Computed values

[r²SCAN] Er2O2S in No. 164: F_vib including zero-point energy at 50 K = 52 meV/atom, F_vib including zero-point energy at 100 K = 50 meV/atom, F_vib including zero-point energy at 200 K = 38 meV/atom, F_vib including zero-point energy at 298 K = 17 meV/atom, F_vib including zero-point energy at 600 K = -85 meV/atom, F_vib including zero-point energy at 1000 K = -278 meV/atom